DFT results

Within DFT (LDA), Nb3MoCo8 in P3m1 (remark: doubtful: it includes the strain energy of another functional's geometry) is found to have a formation energy of -0.1 eV/atom.

Within optB88-vdW, PdSn in P63/mmc (remark: doubtful: it includes the strain energy of another functional's geometry) is found to have a formation energy of -0.3 eV/atom.